First-principles data

| formula | symmetry | system | theory | remark | result |
|---|---|---|---|---|---|
| wurtzite Al0.75Sc0.25N with Ca on 8.33% of the cation sites and Ti on 8.33% of the cation sites | - | stress-free, one quasi-random Al28Sc12Ti4Ca4N48 cell, single domain | HSE | not checked against measurements | stiffness tensor element c11 285 GPa; stiffness tensor element c12 145 GPa; stiffness tensor element c13 127 GPa; stiffness tensor element c33 202 GPa; stiffness tensor element c44 96 GPa |
| monoclinic HfO2 | P21/c | interstitial H next to interstitial N, net spin 1 μB at charge +1 and 0 μB at charge 0, in a metastable form at charge +1 | HSE | one charge is never the lowest (negative U); the host also self-traps holes; such energies were too low in their lab check | vertical photoionization energy for hole emission from charge state +1 3.19 eV |
| Si(100)-(2×1), with one Cl on each dimer atom | - | reaction PCl3 → PCl2* + Cl* (opening one of the surface's Si-Si bonds), 1.18 nm² cell, gas at 10 Pa | transition-state theory on HSE06-D3(BJ)//r²SCAN+rVV10 | r2SCAN+rVV10 missed its lab check on sticking probabilities; the product can fall back, so it assumes a further step that takes 1 s | base-10 logarithm of the per-site net rate in s⁻¹ at 150 °C, assuming no competing reactions -25.7; base-10 logarithm of the per-site net rate in s⁻¹ at 250 °C, assuming no competing reactions -23.3; base-10 logarithm of the per-site net rate in s⁻¹ at 350 °C, assuming no competing reactions -21.7; base-10 logarithm of the per-site net rate in s⁻¹ at 450 °C, assuming no competing reactions -20.5 |
| Ru(0001), with a full layer of H in fcc hollows | - | C atom (in C2H3; bonded to 2 H and C, and to Ru of the surface) of reacted C2H2 (turned into C2H3 (with H from the slab, on Ru)), coverage 0.99 per nm² | RPBE ΔSCF on r²SCAN+rVV10 geometries | other products may be lower | C 1s XPS peak position on a Fermi-referenced binding-energy scale calibrated with one measured line 283.67 eV |
| FeH(CO)⁺ + H + 2e⁻ channel in electron ionization of gaseous FeH2(CO) | - | - | ωB97M-V//ωB97X-D3(BJ) | not checked against measurements; a ground state's spin is unsure | thermochemical threshold Eth(0 K) 9.61 eV |
| Si3N4(0001) (β phase) covered by NH2 at 6.0 per nm² and NH at 6.0 per nm² | - | etch step (*N)2(*NH)Si(NH2) + HF(g) → (*N)(*NH)SiF(NH2) + *NH (HF breaking the Si-N back bond (to *N), with a neighbouring group of the surface as the proton's relay), 1.50 nm^2 surface supercell | RPBE//r²SCAN+rVV10 | not checked against measurements | pre-reaction adsorption energy, negative for a bound state -0.44 eV |
| amorphous Ga2O3 | - | Ga atom (bonded to 5 O; 3.18 Å from the defect) at interstitial H (charge -1; as H on metal; nearest metals Ga at 1.5 Å, Ga at 1.9 Å, Ga at 2.9 Å, Ga at 3.2 Å and Ga at 3.3 Å) | r²SCAN | such values missed their lab check; a learned potential made the glass; usually not the lowest form at this charge | ⁷¹Ga quadrupolar coupling constant C_Q -20.0 MHz; EFG tensor asymmetry 0.55 |
| the aqueous cleavage of the Ga-P bond of GaCl2(H2O)-PH2 (a cluster model of GaP) by OH⁻ | - | 3 further explicit waters, etchant at 1 mol/L, hydrolysis | LC-ωPBE-D3(BJ)/SMD//B3LYP-D4 | this method missed its lab check; the metal has fewer neighbors than in many solids, so may react far more easily than its film; the metal may hold too few waters; ωB97M-V's barriers on metals are below measured ones | overall free-energy barrier ΔG‡ (25 °C, largest climb from the reactants or any earlier minimum) 112.0 kJ mol⁻¹; log10 of the per-bond transition state theory rate in s⁻¹ at 25 °C in 1 M etchant -6.8 |
| amorphous 1:1:2 indium-gallium-zinc oxide | - | In atom (with a share of the trapped electrons; neighbours O at 2.18, 2.19, 2.31 and 2.32 Å; nearest metal In at 2.89 Å; 3.76 Å from the defect) at interstitial H (charge -1; as a hydroxyl; nearest metals Ga at 2.3 Å, Zn at 2.4 Å, Zn at 2.5 Å, Zn at 2.5 Å and In at 3.1 Å) | LAK on r²SCAN geometries | such values missed their lab check, which had only other elements; a learned potential made the glass; it may ionize in a larger cell; metals trap two of the electrons, and in HSE06 such forms are almost never as stable as charge +1 | nuclear quadrupole interaction constant C_Q(¹¹⁵In) -292 MHz; EFG tensor asymmetry 0.14 |
| TiSi | Pnma, #62 | randomly placed Ti atoms on Si sites, 6% of Si sites, equivalent to 3.1 per 100 total lattice sites | LDA on PBEsol geometries | run without spin, though such a defect may be magnetic | density of states at the Fermi level 0.54 states/(eV atom) |
| single Pt-for-Ti substitution 1.0 Å deep in the Si-terminated C49-TiSi2(021) slab | - | axes a < c < b | BEEF-vdW on rescaled rev-vdW-DF2 geometries | the same calculation in rev-vdW-DF2 missed its lab check on pure metals; the real surface would probably be partly covered by its own adatoms | substitution energy of Pt for Ti relative to bulk Pt and bulk Ti 0.80 eV; ΔE_seg (this site minus the equivalent site at 4.5 Å depth) -1.71 eV |
| H interstitial in an amorphous Sn-Zn mixed oxide (Sn:Zn = 1:2 by moles of metal) | - | charge -1, H coordinated by Zn at 1.61 Å and Sn at 2.04 Å, nearest-neighbour O of H at 2.56 Å | r²SCAN | a learned potential made the glass; this method's wavenumbers just missed their lab check | highest harmonic vibrational frequency of H 1596 cm⁻¹; net atomic charge of H from Bader analysis -0.44 e |
| methylated a-SiO2 representing SiOCH, with surface densities of 2.8 nm⁻² for Si-CH3 and 1.4 nm⁻² for OH | - | reaction iPrOH → OiPr* + H* (by O-H scission, opening one of the surface's Si-O bonds; iPrOH = isopropanol), at a gas pressure of 10 Pa, in a 1.45 nm² simulation cell | transition-state theory on rev-vdW-DF2//r²SCAN+rVV10 | this method missed its lab check on sticking probabilities; one patch of a glass that a learned potential made; the product can fall back, so it assumes a further step that takes 1 s; the slab may have a lower form; with estimated vibrations | base-10 logarithm of the per-site net rate in s⁻¹ at 150 °C, assuming no competing reactions -13.5; base-10 logarithm of the per-site net rate in s⁻¹ at 250 °C, assuming no competing reactions -13.7; base-10 logarithm of the per-site net rate in s⁻¹ at 350 °C, assuming no competing reactions -13.8; base-10 logarithm of the per-site net rate in s⁻¹ at 450 °C, assuming no competing reactions -13.8 |
| N on S's site beside N on S's site in the same plane in free-standing monolayer 2H-MoS2 | - | - | r²SCAN+rVV10 | not checked against measurements | neutral-defect formation energy versus N2(g) and α-S 3.58 eV |
| monoclinic (P21/c) HfO2 with La on 3.12% of the cation sites and Ta on 3.12% of the cation sites | - | stress-free, one quasi-random Hf30LaTaO64 cell | LDA | - | mean static k value at fixed strain 18.1; lowest principal static dielectric constant at constant strain 14.6; intermediate principal static dielectric constant at constant strain 18.8; maximum principal static dielectric constant, strain-clamped 20.8 |
| gaseous Ru(chd)(CO)3 | - | chd: 1,3-cyclohexadiene | ωB97X-D3(BJ) | - | dipole moment 2.26 D |
| reaction TiCpCl3(g) + 12 Al(CH3)2Cl(g) → Al3Ti(s) + 6 Al(CH3)Cl2(g) + 3 AlCl(g) + 5/2 C2H2(g) + 18 CH3(g) | - | - | ωB97M-V with measured sublimation enthalpies and rev-vdW-DF2's formation energy of the solid | this method missed its lab check | enthalpy of reaction at 298 K 40.99 eV |
| surface decomposition of CH2NH* to CHNH* + H* on the Si termination of TaSi2(10-12) | - | - | RPBE//rev-vdW-DF2 | not checked against measurements; the surface itself rearranges | energy change of the surface reaction, each species adsorbed on its own 0.24 eV |
| decomposition of HfNBr* to HfN* and Br* on the Hf/N-terminated (100) surface of HfN | - | - | harmonic transition-state theory on r²SCAN+rVV10//rev-vdW-DF2 | the same calculation in rev-vdW-DF2 missed its lab check on barriers; the program warned about an electronic state | log10 of the forward rate coefficient in s⁻¹ at 200 °C 6.0; log10 of the forward rate coefficient in s⁻¹ at 300 °C 7.1; log10 of the forward rate coefficient in s⁻¹ at 400 °C 7.9; log₁₀(k_−1/s⁻¹), reverse step, per site with θ = 1 for each reacting adsorbate, T = 300 °C 10.3 |
| TiN(111)–Hf0.5Zr0.5O2–TiN(111) sandwich structure with Hf0.5Zr0.5O2 in the orthorhombic phase | - | mean line of the regular Ti atoms inside the electrode in a stack | PBEsol ΔSCF on r²SCAN geometries | one small model of the interface | Fermi-level-referenced Ti 2p3/2 binding energy (calibrated with one measured line) 455.56 eV |
| the aqueous cleavage of the Si-O bond of Si(NHSiH3)(OSiH3)(OH)-OSiH3 (a cluster model of silicon oxynitride) by HF with H3O⁺ | - | 3 further explicit waters, etchant at 1 mol/L, its parts already together, an alternative to the lowest path found, associative path | ωB97M-V/C-PCM//B3LYP-D4 | this method missed its lab check | overall free-energy barrier ΔG‡ (25 °C, largest climb from the reactants or any earlier minimum) 45.7 kJ mol⁻¹ |
| 2-atom Ir cluster on TiN(111), with a full layer of O in the places of the next N, and H on one O in three | - | - | r²SCAN+rVV10 | an idealized termination; this method missed its lab check; reactions weren't searched for, so a lower one may exist | energy of the configuration with broken surface bonds relative to the lowest-energy intact one -3.14 eV |
| zinc-blende GaAs | F-43m | interstitial P, charge +1, no free-carrier scattering, 1e20 defects/cm³ | r²SCAN + T-matrix and Boltzmann transport | this method missed its lab check on dopants that give free carriers; the defect's scattering is probably a little low | mean phonon scattering rate at 0.5 THz due solely to defect-induced IFC changes 0.43 ns⁻¹; mean phonon scattering rate at 1 THz due solely to defect-induced IFC changes 18 ns⁻¹; mean phonon scattering rate at 1.5 THz due solely to defect-induced IFC changes 93 ns⁻¹; mean phonon scattering rate at 2 THz due solely to defect-induced IFC changes 75 ns⁻¹; mean phonon scattering rate at 3 THz due solely to defect-induced IFC changes 67 ns⁻¹; mean phonon scattering rate at 4 THz due solely to defect-induced IFC changes 25 ns⁻¹ |
| Mo(110) slab with a p(2×1) array of O adatoms in threefold-coordinated hollows (½ monolayer) | - | F atom (in F4Mo; bonded to Mo, and to Mo of the surface) of reacted MoF6 (split into F4Mo (on Mo and O) and 2 × F (on Mo)), adsorption density 0.89 nm⁻² | r²SCAN on r²SCAN+rVV10 geometries | other products may be lower | ground-state Bader charge of F -0.69 e; atoms-in-molecules (AIM) charge on F with the core vacancy present and its charge counted -0.04 e; adsorbate Bader electron gain in the core-hole state (overstates charge transfer) 0.55 |